DFT results

Ga2SiTe (space group I-42d) by full matrix elements in PBEsol, on HSE06's bands => electron mobility μe (full matrix elements) 280 cm2/V·s
orthorhombic BaPdS2 (barium palladium sulfide) (space group Cmcm, no. 63), carriers: electrons by full matrix elements in PBEsol, on HSE06's bands => electron mobility μe (full matrix elements) 27 cm2/V·s
tetragonal BaHfN2 (barium hafnium nitride) (space group P4/nmm, no. 129) by full matrix elements in PBEsol, on HSE06's bands => electron mobility μe (full matrix elements) 83 cm2/V·s
monoclinic Zn2Al2S5 (zinc aluminum sulfide) (space group C2, no. 5), carriers: electrons by full matrix elements in PBEsol, on HSE06's bands => electron mobility μe (full matrix elements) 140 cm2/V·s
trigonal HgAs2O6 (space group P-31m, no. 162) by full matrix elements in PBEsol, on HSE06's bands => electron mobility μe (full matrix elements) 190 cm2/V·s
tetragonal Zn4O3S (space group I-42m, no. 121) by full matrix elements in PBEsol, on HSE06's bands => electron mobility μe (full matrix elements) 450 cm2/V·s
ZnTe (space group F-43m) by full matrix elements in PBEsol, on HSE06's bands => electron mobility μe (full matrix elements) 1300 cm2/V·s
CsRbO2 (space group P-62m) by full matrix elements in PBEsol, on HSE06's bands => electron mobility μe (full matrix elements) 13 cm2/V·s
PbCl2-type BaBrCl (space group Pnma) by full matrix elements in PBEsol, on HSE06's bands => electron mobility μe (full matrix elements) 16 cm2/V·s, full-matrix-element hole mobility 4 cm2/V·s
tetragonal SnGe2O6 (space group P4_2/mnm, no. 136), carriers: electrons by full matrix elements in PBEsol, on HSE06's bands => electron mobility μe (full matrix elements) 400 cm2/V·s
CdAl2Se4 (space group Fd-3m) by full matrix elements in PBEsol, on HSE06's bands => electron mobility μe (full matrix elements) 1100 cm2/V·s
trigonal SrBi2O6 (strontium bismuth oxide) (space group P-31m, no. 162) by full matrix elements in PBEsol, on HSE06's bands => electron mobility μe (full matrix elements) 76 cm2/V·s
orthorhombic Al5As3Se3 (space group Pmm2, no. 25) by full matrix elements in PBEsol, on HSE06's bands => electron mobility μe (full matrix elements) 190 cm2/V·s, full-matrix-element hole mobility 8 cm2/V·s
tetragonal MgBeSi2P4 (space group I-4, no. 82) by full matrix elements in PBEsol, on HSE06's bands => electron mobility μe (full matrix elements) 710 cm2/V·s
monoclinic RbAgCl4 (rubidium silver chloride) (space group C2/c, no. 15) by full matrix elements in PBEsol, on HSE06's bands => electron mobility μe (full matrix elements) 0.2 cm2/V·s
defect chalcopyrite CdAl2Te4 by full matrix elements in PBEsol, on HSE06's bands => electron mobility μe (full matrix elements) 440 cm2/V·s
BeSiP2 (space group I-42d) by full matrix elements in PBEsol, on HSE06's bands => electron mobility μe (full matrix elements) 560 cm2/V·s, full-matrix-element hole mobility 320 cm2/V·s
Rb2CdSnTe4 (space group I-42m) by full matrix elements in PBEsol, on HSE06's bands => electron mobility μe (full matrix elements) 81 cm2/V·s
CuCdAlS3 (space group C2221), carriers: electrons by full matrix elements in PBEsol, on HSE06's bands => electron mobility μe (full matrix elements) 390 cm2/V·s
orthorhombic Rb5ErO4 (rubidium erbium oxide) (space group Pmmn, no. 59) by full matrix elements in PBEsol, on HSE06's bands => electron mobility μe (full matrix elements) 33 cm2/V·s
tetragonal CuMg2AlSe4 (copper magnesium aluminum selenide) (space group I-4, no. 82), carriers: electrons by full matrix elements in PBEsol, on HSE06's bands => electron mobility μe (full matrix elements) 560 cm2/V·s
monoclinic Be2Si2Sb3P (space group C2, no. 5) by full matrix elements in PBEsol, on HSE06's bands => electron mobility μe (full matrix elements) 690 cm2/V·s, full-matrix-element hole mobility 1600 cm2/V·s
tetragonal Ag2GaAlTe4 (silver gallium aluminum telluride) (space group I-4, no. 82) by full matrix elements in PBEsol, on HSE06's bands => electron mobility μe (full matrix elements) 1700 cm2/V·s
orthorhombic Ba2Sc2O5 (barium scandium oxide) (space group Pbam, no. 55) by full matrix elements in PBEsol, on HSE06's bands => electron mobility μe (full matrix elements) 16 cm2/V·s
Zn2TeSe (space group P-4m2) by full matrix elements in PBEsol, on HSE06's bands => electron mobility μe (full matrix elements) 920 cm2/V·s
tetragonal MgCdZn2S4 (magnesium cadmium zinc sulfide) (space group I-4, no. 82), carriers: electrons by full matrix elements in PBEsol, on HSE06's bands => electron mobility μe (full matrix elements) 340 cm2/V·s